First-principles data

r²SCAN run on La2O3 in P-3m1, Pt migration by the interstitial mechanism, hexagonal, charge 0 finished: Em in the (0 0 1) plane = 1.10 eV, 3D migration energy Em (upper bound) = 1.95 eV